Simulation summary

At the r2SCAN+rVV10+SOC level, La₄Se₃SAt₄ (space group Cm) (remark: doubtful: it includes the strain energy of another functional's geometry) shows an energy of mixing from LaSAt and LaSeAt in the R-3m structure of 4.829 meV/atom.